Computed values

We ran PBEsol on a Bi dopant on a Te site (next to 2 Re and 1 Sn) in Re3SnS4Te4 (space group R3m, rhombohedral) (sublattice concentration 1/16) and found that its N(E) within ~0.4 eV of E_F is 0.420 states/eV per atom.

We ran HSE06 on a K2TiF5(100) slab (space group Immm, orthorhombic) (9.9 Å slab) and found that its net magnetic moment μ is 0.12 Bohr magnetons per atom.

We ran HSE12 on a (110)-oriented film of Sc3RuAg2 (thickness ≈ 9 Å, indices referred to the ordered cell, Cd substituted for the outermost Ag) and found that its N(E) within ~0.2 eV of E_F is 0.532 states/eV per atom.

We ran TM on a neutral native P interstitial in Ga4Al4N7P (space group Cm, monoclinic) (32 atoms per supercell) (remark: doubtful) and found that its total magnetic moment per cell is 0.500 Bohr magnetons and its maximum atom-resolved spin moment is 0.137 Bohr magnetons.

We ran r2SCAN on FeInGaSe4 (space group I-4, tetragonal) (remark: doubtful: it includes the strain energy of another functional's geometry) and found that its energy relative to the composition-weighted average of FeIn2Se4 and FeGa2Se4 in their I-42m forms is -0.974 meV per atom.

When a S dopant on a P site (site 3 of 4) in In4Al3P4As3 (space group Cm, monoclinic) (sublattice concentration 1/12) is calculated with HSE06 (remark: doubtful: it includes the strain energy of another functional's geometry), the energy of substitution is 0.58 eV.

When HfTi4C2N3 (space group R3m, rhombohedral) is calculated with HSE06, the N(E) within ~0.4 eV of E_F is 0.260 states/eV per atom.

When a sheet of VMn3Te8 (space group R-3m) (1 layer) is calculated with r2SCAN+rVV10, the net magnetic moment μ is 0.89 Bohr magnetons per atom.